Crystal & Case & Functional & Remark & Result \\
\hline
Si diffusion along the Mo(110)/Ti-terminated TiN(111) coincidence interface & 14:13 coincidence cell, rotation angle 0.8°, TiN strained by 0.2% and -2.7% & RPBE & the same calculation in r2SCAN missed its lab check; an idealized interface; may depend on the cell's width & activation energy for migration of the Si interstitial or interstitialcy along [$\bar{1}$11] 2.04 eV; activation energy for migration of the Si interstitial or interstitialcy along [1$\bar{1}$2] 2.04 eV \\
Si diffusion along the Σ7 (21-30)[0001] symmetric tilt grain boundary in hcp Ru & - & RPBE & the same calculation in r2SCAN missed its lab check; may depend on the cell's width & activation energy for migration of the Si interstitial or interstitialcy along [4$\bar{5}$10] 3.25 eV \\
GB diffusion of Si in the Σ5 (310)[001] symmetric tilt GB of fcc Rh & - & DFT-PBEsol & the same calculation in r2SCAN missed its lab check; may depend on the cell's width & activation energy for migration of the Si interstitial or interstitialcy along [001] 1.67 eV; activation energy for migration of the Si interstitial or interstitialcy along [1$\bar{3}$0] 2.02 eV \\